DFT results

According to DFT-PBEsol, the (100) surface of HfRh3B in Pm-3m has a work function of 3.84 eV.

At the DFT-PBEsol level, MoCr₇ in R3̄m shows a net moment of 0.00 μB per atom.